First-principles data

| Crystal | System | Theory | ECN(Ni) | d_mean(Ni), bond length [Å] | ECN(Zr) | d_mean(Zr), bond length [Å] | ECN(O) | d_mean(O), bond length [Å] |
|---|---|---|---|---|---|---|---|---|
| Ni-doped polar orthorhombic ZrO2 (Pca2₁) with Ni on 3.12% of cation sites and charge-compensating vacancies on 1.56% of O sites | unstressed, disorder represented by a single Zr31NiO63 quasirandom cell | r2SCAN+rVV10 | 4.8 | 2.037 | 6.6 | 2.142 | 3.4 | 2.139 |